Computed values

crystal & case & theory & remark & result \\
\hline
gaseous Sr(C5Me5) & name: (pentamethylcyclopentadienyl)strontium & PBE0-D3(BJ)//ωB97X-D3(BJ) & not checked against measurements & vertical ionization potential 4.70 eV; adiabatic ionization potential 4.62 eV; EA (vertical) 0.64 eV; EA_ad 0.72 eV; vertical photodetachment energy of the anion 0.75 eV \\
gaseous Sn(vinyl)2 & name: divinyltin & ωB97M-V//ωB97X-D3(BJ) & not checked against measurements & vertical ionization potential 8.12 eV; adiabatic ionization potential 7.73 eV; EA (vertical) 0.87 eV; EA_ad 1.01 eV; vertical photodetachment energy of the anion 1.01 eV \\
gaseous As(OH)3 & name: trihydroxyarsine & B2GP-PLYP-D3(BJ)//ωB97X-D3(BJ) & not checked against measurements & vertical ionization potential 10.73 eV; adiabatic ionization potential 9.76 eV; adiabatic electron affinity (anion is a weakly bound complex of fragments) 0.40 eV; vertical detachment energy (VDE) of the anion as a loosely bound fragment complex 1.44 eV \\
gaseous Ir(thd)(CO)2 & name: dicarbonyl(2,2,6,6-tetramethyl-3,5-heptanedionato)iridium & B2GP-PLYP-D3(BJ)//ωB97X-D3(BJ) & not checked against measurements & vertical ionization potential 8.36 eV; adiabatic ionization potential 8.21 eV; EA (vertical) 0.25 eV; EA_ad 0.64 eV; vertical photodetachment energy of the anion 0.86 eV \\
gaseous HfCl3(OMe) & name: trichloro(methoxo)hafnium & ωB97M-V//ωB97X-D3(BJ) & not checked against measurements & vertical ionization potential 11.33 eV; adiabatic ionization potential 10.61 eV; EA_ad 0.62 eV; vertical photodetachment energy of the anion 2.09 eV \\
gaseous CuCp(CO) & name: carbonyl(cyclopentadienyl)copper & PBE0-D3(BJ)//ωB97X-D3(BJ) & not checked against measurements & vertical ionization potential 8.02 eV; adiabatic ionization potential 7.85 eV \\
gaseous SiH3(NCO) & name: (isocyanato)silane & r2SCAN-D4//ωB97X-D3(BJ) & not checked against measurements & vertical ionization potential 10.73 eV; adiabatic ionization potential 10.53 eV \\
gaseous Si(iBu)F2 & name: difluoro(isobutyl)silicon & PBE0-D3(BJ)//ωB97X-D3(BJ) & not checked against measurements & vertical ionization potential 8.47 eV; adiabatic ionization potential 7.05 eV; EA (vertical) 0.83 eV; vertical photodetachment energy of the anion 2.10 eV \\
gaseous MgS & name: magnesium monosulfide & B2GP-PLYP-D3(BJ)//ωB97X-D3(BJ) & not checked against measurements & vertical ionization potential 7.76 eV; adiabatic ionization potential 7.66 eV; EA (vertical) 1.95 eV; EA_ad 2.02 eV; vertical photodetachment energy of the anion 2.03 eV \\
gaseous ScOCl & name: chlorooxoscandium & r2SCAN-D4//ωB97X-D3(BJ) & not checked against measurements & vertical ionization potential 9.83 eV; adiabatic ionization potential 9.46 eV; EA (vertical) 1.22 eV; EA_ad 1.34 eV; vertical photodetachment energy of the anion 1.38 eV \\
gaseous P(OH) & name: hydroxophosphorus & B2GP-PLYP-D3(BJ)//ωB97X-D3(BJ) & not checked against measurements & vertical ionization potential 8.61 eV; adiabatic ionization potential 8.40 eV; EA (vertical) 0.37 eV; EA_ad 0.50 eV; vertical photodetachment energy of the anion 0.62 eV \\
gaseous PO2 & name: phosphorus dioxide & CCSD(T)//ωB97X-D3(BJ) & not checked against measurements & vertical ionization potential 11.42 eV; adiabatic ionization potential 10.69 eV; EA (vertical) 3.05 eV; EA_ad 3.40 eV; vertical photodetachment energy of the anion 3.65 eV \\